First-principles data

OFR2 gives cubic DyPd2Pb (Fm-3m, No. 225) an average DOS within approximately ±0.4 eV of the Fermi level of 1.443 states/eV per atom, an electron spin polarization in an energy window around EF of -66.55 % and a largest single-site spin moment (m_max) of 4.576 Bohr magnetons.

optB88-vdW gives Zr substituting for Pt (next to 3 Pt and 3 Te) in mitrofanovite Pt3Te4 (R-3m) (1 in 12) an average DOS within approximately ±0.4 eV of the Fermi level of 0.389 states/eV per atom.

r2SCAN gives cubic Rh3Sn7 (Im-3m, No. 229) a lattice parameter along the a axis of 9.416 Å.

PBEsol gives orthorhombic ZrMoGe (100) (Pnma, No. 62) (10.5-Å-thick slab) a work function of 3.23 eV.